First-principles data

r²SCAN run on low-density a-InGaZnO₄ (ρ = 4.75 g/cm³), O atom (bonded to 1 In, 1 Ga and 1 Zn; 2.90 Å from the defect) at an O vacancy holding one H (charge +1; as H on metal; the missing O was bonded to 2 In, 1 Ga and 1 Zn; nearest metals Ga at 2.0 Å, In at 2.0 Å, In at 2.5 Å, Zn at 2.8 Å and Zn at 3.5 Å) (remark: not checked against measurements; a learned potential made the glass; without the cell's charged background, about 0.2 eV higher per unit of positive charge; with the core hole its sign may differ) finished: ΔEB(O 1s, initial state) with respect to the pristine-film O average = 0.36 eV, initial-state chemical shift of the O 1s XPS binding energy from the same atom's defect-free value = 0.15 eV
RPBE run on B segregated to the (213̄1) twin boundary of hcp Ru, one impurity atom per 0.93 nm² (remark: the same calculation in r2SCAN missed its lab check) finished: minimum segregation energy over all sites, relative to an interstitial site in bulk Ru (negative if bound) = -2.09 eV
r²SCAN run on tungsten (space group Im3̄m, cubic), vacancy (VW), supercell size increased to 250 sites (remark: this method missed its lab check on diffusion in compounds, but not in pure metals) finished: energy of formation = 3.58 eV
transition-state theory on HSE06-D3(BJ)//r2SCAN+rVV10 run on amorphous SiO2 with 4.1 OH per nm², reaction O-H* + Ru(dmbd)(CO)3 → O-Ru(CO)3(dmbd·H)* (Ru(dmbd)(CO)3 = tricarbonyl(2,3-dimethylbutadiene)ruthenium) at a full inhibitor layer of (dimethylamino)trimethylsilane (bound by SiMe3(NMe2) + H* → SiC3H9* + C2H7N; 2.8 per nm²), less one molecule per cell,, 1.45 nm² cell, gas at 10 Pa (remark: not checked against measurements; one patch of a glass that a learned potential made; the slab has a lower form; with estimated vibrations) finished: Arrhenius activation energy of the surface reaction starting from the adsorbed state at 250 °C = 2.21 eV, log10 k_fwd (k_fwd in s⁻¹, adsorbed reactant) at 250 °C = -10.2, log10 of the backward rate constant (s⁻¹) at 250 °C = 2.5, base-10 logarithm of the per-site forward rate in s⁻¹ at 250 °C, assuming no reverse reaction = -18.9
RPBE + Boltzmann transport run on CaCo2Si2 (space group I4/mmm) (remark: the same calculation in r2SCAN missed its lab check) finished: electron mean free path λ along a at 295 K, from the ρλ product and the phonon-limited resistivity = 11.9 nm, electron mean free path in the c direction at 295 K, as the ρλ product over the electron-phonon resistivity = 13.2 nm, electron mean free path along [100], weighted by contribution to the current, at 295 K = 12.8 nm, λe along c (current-weighted, T = 295 K) = 13.8 nm
DD-PBE0 on HSE06 geometries run on m-zirconium dioxide, Cu-for-Zr substitution (CuZr), charge +2, spin 3/2, about C1 symmetry, nucleus: Zr with 7 O at 2.04 to 2.36 Å, 2.36 Å from the atom with the most spin (remark: not checked against measurements; a lower, rearranged state exists; the ground state is unsure) finished: ⁹¹Zr quadrupole coupling constant CQ = -35.9 MHz
r2SCAN+rVV10 run on silicon-alloyed rutile TiO₂ containing 1 Si in place of Ti per 8 formula units, pseudomorphic (101) layer on RuO₂, P1̄ symmetry (remark: not checked against measurements) finished: elastic strain energy relative to the stress-free state = 3.6 meV per formula unit, in-plane stress (σxx + σyy)/2 (tensile positive) = -1.1 GPa, in-plane strain εa imposed through the basal lattice constant (tensile > 0) = -1.61 %, c-parameter misfit strain imposed on the film plane (+ tensile, − compressive) = 6.33 %
r2SCAN ΔSCF on r2SCAN+rVV10 geometries run on clean Co(0001), Cl atom (in Cl4Mo; bonded to Mo, and to Co of the surface; one of 2 alike) of reacted MoCl5 (split into Cl4Mo (on Co) and Cl (on Co)), adsorption density 1.19 nm⁻² (remark: its lab check passed, but had no case like this; other products may be lower) finished: Cl 2p3/2 XPS peak position on a Fermi-referenced binding-energy scale calibrated with one measured line = 198.25 eV
rev-vdW-DF2 run on SiH3N(C(CH3)(NCH(CH3)2))(CH(CH3)2) adsorbed on Ni-terminated δ-Ni2Si(100) (axes b < a < c) (remark: this method missed its lab check) finished: adsorbate binding energy (negative = attractive) = -2.77 eV, ΔE_form (ref. CH₄(g), NH₃(g), SiH₄(g), H₂(g)) = 3.71 eV
harmonic transition-state theory on r2SCAN+rVV10//rev-vdW-DF2 run on the reaction TaNCl* → TaCl* + N* on N-terminated ε-TaN(10-11) (remark: the same calculation in rev-vdW-DF2 missed its lab check on barriers; the saddle has no imaginary mode on a rigid slab) finished: 200 °C forward rate constant, log10(k/s⁻¹) = -3.0, 300 °C forward rate constant, log10(k/s⁻¹) = -0.2, 400 °C forward rate constant, log10(k/s⁻¹) = 1.8, log10 kb (s⁻¹ per site, unit coverages) at 300 °C = 8.4
B2GP-PLYP-D3(BJ)//ωB97X-D3(BJ) run on gas-phase dissociative ionization e⁻ + IrCp(CO)(NH3) → Ir(CO)(NH3)⁺ + Cp + 2 e⁻ (remark: not checked against measurements) finished: thermodynamic threshold (T = 0 K) = 10.83 eV
rev-vdW-DF2 run on substitutional Mn on the Zr site in freestanding 1T-ZrS₂ monolayer (remark: not checked against measurements) finished: formation energy when neutral (from α-Mn and hcp Zr) = 3.74 eV